According to DFT-PBEsol, a Ti5Ru3(110) slab (P4/mmm) (4.3 Å thin film) has a density of states N(E) averaged over approximately EF ± 0.2 eV of 1.305 states/eV per atom.
At the r²SCAN+SOC level, a BaNbRhAs2(100) slab (I-4m2) (12.2 Å thin film) shows a density of states N(E) averaged over approximately EF ± 0.2 eV of 0.540 states/eV per atom.
According to DFT (r2SCAN), a (10-10)-cut slab of Sc2Co3Al (film thickness ~9 Å, plane indexed on the ordered lattice, Ir replacing the outermost Co atoms) has a density of states N(E) averaged over approximately EF ± 0.2 eV of 0.720 states/eV per atom, a spin polarization near the Fermi level of -21.65 % and a largest atomic spin magnetic moment of 1.536 μ_B.
According to DFT (r2SCAN), SrRuGe3 (I4mm) has a density of states N(E) averaged over approximately EF ± 0.2 eV of 0.537 states/eV per atom.
At the MS-PBEl level, an YScAs(100) slab (P4/nmm) (6.1 Å thin film) shows a density of states N(E) averaged over approximately EF ± 0.2 eV of 1.178 states/eV per atom.
According to DFT-PBEsol, beta-MoGe2 has a density of states N(E) averaged over approximately EF ± 0.2 eV of 0.234 states/eV per atom and an average electron speed at the Fermi level of 3.989 10⁵ m/s.
At the DFT-PBEsol level, a V2CGe(11-20) slab (R3m) (4.4 Å thin film) shows a density of states N(E) averaged over approximately EF ± 0.2 eV of 0.985 states/eV per atom.
According to DFT-PBEsol, a Hf2ZrNbN3(11-20) slab (R3m) (6.3 Å thin film) has a density of states N(E) averaged over approximately EF ± 0.2 eV of 0.606 states/eV per atom.